{"formula": "Li4MnFe3O8", "sg": "P-1, #2", "xc": "r2SCAN+U", "magnetic moment [μB per atom]": 0.00}
{"formula": "Co3Pt", "sg": "R-3m, #166", "xc": "DFT (r2SCAN)", "magnetic moment [μB per atom]": 1.51}